Si(111), with one Cl on each top Si atom, etch step (*Si)3SiCl + HF(g) → (*Si)2SiClF + *SiH (HF breaking the Si-Si back bond), 1.15 nm² cell
functional: RPBE//r2SCAN+rVV10
remark: not checked against measurements; other bonds change too
reaction energy relative to the separated reactants: 0.88 eV

WO(C2H4)F3* → WOF3* + C2H4* on W(110)
functional: r2SCAN+rVV10//rev-vdW-DF2
remark: this method puts whole depositions too far uphill
ΔEr (each adsorbed species calculated separately): -0.85 eV

Ru(0001) with a terrace F coverage of 1.0 nm⁻², etch step *RuF5 + *F → RuF6(g) (the Ru is an adatom, and takes F from the terrace), 1.01 nm² cell
functional: RPBE//r2SCAN+rVV10
remark: not checked against measurements
energy of reaction forming the adsorbed product, lowest-energy structure found: 0.75 eV

β-Si3N4(0001) with 6.0 OH and 6.0 NH per nm², carrying the product of Ru(dmbd)(CO)3 → Ru(dmbd)(CO)2* + CO, reaction Ru(dmbd)(CO)2* + H2 → Ru(dmbd)(CO)2(H2) (which leaves the surface), 1.50 nm² cell
functional: rev-vdW-DF2//r2SCAN+rVV10
remark: not checked against measurements; the slab has a lower form
reaction energy to the adsorbed products, relative to the separated reactants: -0.20 eV
reaction energy to the fully separated products, referenced to the separated reactants: 0.25 eV
desorption energy of the gaseous by-product: 0.46 eV